Calculated properties

## CsTaO3 (C2/m)
r2SCAN results
net magnetic moment: 0.00 μB/atom